DFT results

Ge→Al substitution (Ge in place of Al) at the Σ3 (111)[1-10] symmetric tilt GB in CsCl-structure RhAl (solute concentration at the boundary of 1 atom/0.61 nm²) was studied in RPBE (remark: not checked against measurements; the fracture surfaces are metastable), where its Rice-Wang change in the work of separation per solute atom (negative if embrittling) (solute at its most stable site on either fracture surface) equals -1.08 eV.
the ligand-exchange pathway from RuH3(O)F + SiH4 to RuH4(O) + SiH3F in the gas phase was studied in ωB97X-D3(BJ) (remark: a species has a lower, rearranged form), where its reaction entropy at 298 K and 1 bar equals 0.0 J/(mol K) and its zero-point contribution to the reaction enthalpy equals 1.9 kJ/mol.
Within r2SCAN+rVV10, an F atom (bonded to Xe, and to Hf of the surface) of intact adsorbed XeF2 on bare monoclinic HfO2(001) (coverage 0.95 per nm²) (remark: the surface is metastable, as it has a lower form; at best metastable, as a reacted form is lower) is found to have a bond length F-Xe of 2.11 Å, a bond length F-Hf (to the surface) of 2.22 Å and a height above the adsorbate-free surface's top heavy atom of 1.2 Å.
Within r2SCAN with half a core hole, an O atom (neighbours Ga at 1.92 Å (which has 4 O), Zn at 1.96 Å (4 O), Zn at 2.03 Å (3 O), Zn at 2.15 Å (5 O); 2.89 Å from the defect) at an O vacancy (charge 0; the missing O was bonded to 1 Ga and 2 Zn; nearest metals Ga at 1.5 Å, Zn at 1.7 Å, Zn at 2.2 Å, Zn at 3.1 Å and Zn at 3.2 Å) in amorphous phase of In-Ga-Zn-O with 1:1:4 cation stoichiometry (smeared by 1 eV, energy axis anchored to the peak position measured for ZnO) (remark: such values missed their lab check; a learned potential made the glass) is found to have an onset of the O K-edge absorption (where the cross-section reaches 0.25 Mb) of 531.83 eV, a centroid of the O K-edge absorption (over 528 to 548 eV) of 538.85 eV, a peak energy of the O K-edge absorption (1st of 2 peaks) of 535.5 eV and a peak energy of the O K-edge absorption (2nd of 2 peaks) of 537.1 eV.
the reaction Ru(acac)2(CO)2* + H* → Ru(acac)(CO)2* + Hacac* on Al/Ru-terminated RuAl(110) (Hacac: acetylacetone (enol), acac: acetylacetonate) was studied in harmonic transition-state theory on optB88-vdW//rev-vdW-DF2 (remark: the same calculation in rev-vdW-DF2 missed its lab check on barriers; the saddle is only one stage's, and another may be higher; DFT didn't follow the whole path), where its log10 of the forward rate constant in s⁻¹ (200 °C, per site at unit coverages) equals -9.9, its log10 of the forward rate constant in s⁻¹ (300 °C, per site at unit coverages) equals -5.6, its log10 of the forward rate constant in s⁻¹ (400 °C, per site at unit coverages) equals -2.6 and its log10 of the backward rate constant in s⁻¹ (300 °C, per site at unit coverages) equals -11.1.
the ligand-exchange pathway from NiCl2 + In(CH3)3 to Ni(CH3)Cl + In(CH3)2Cl in the gas phase was studied in PBE0-D3(BJ)//ωB97X-D3(BJ) (remark: not checked against measurements), where its reaction enthalpy at 298 K equals -6.6 kJ/mol.
A C atom (in a molecule with no bond to the surface; bonded to 3 H and N; one of 10 alike) of intact adsorbed Ta(NMe2)5 on α-cristobalite SiO2(101) with 4.9 single silanols per nm² (coverage 0.61 per nm²) was studied in r2SCAN ΔSCF on r2SCAN+rVV10 geometries (remark: its lab check passed, but had no case like this; at best metastable, as a reacted form is lower), where its core-level C 1s binding energy (from the vacuum level of the adsorbate-free surface, calibrated to one measured line) equals 290.52 eV.
Within TASK on r2SCAN+rVV10 geometries, 2H-phase WS2 (P63/mmc) with 6.25% substitution of Se for S (dopant density 2.3×10²¹ cm⁻³) (bulk layered structure, periodically repeated neutral impurities, r2SCAN+rVV10 lattice of the pure host, spin-orbit coupling not included) (remark: not checked against measurements) is found to have a band velocity relative to the undoped band's (corrected for the array's band folding, conduction band, at the level that one electron per dopant would reach) of 1.05, a spectral weight kept by the unfolded band (conduction band, at the level that one electron per dopant would reach) of 98 %, a share of the band on Se (conduction band, at the level that one electron per dopant would reach) of 2.6 % and a share of the band on the replaced atom before doping (conduction band, at the level that one electron per dopant would reach) of 2.6 %.